Calculated properties

Compound  System  Theory  Remark  per-cell infrared absorption intensity summed over x and y in the surface plane [km/mol]
amorphous SiO2 with 4.1 OH/nm²  band of the Si-O stretch of OH bonded to Hf and Si (one mode per cell) at the reacting site after the step (O)2HfCl2* + H2O → (O)2HfCl(OH)* + HCl (earlier: HfCl4 binds at O-H and loses Cl as HCl, then the grafted group loses Cl as HCl to another O-H), cell area 1.5 nm²  PBEsol  not checked against measurements; one small patch, and a learned potential made the glass; the product may have lower forms; rough, from few k-points  340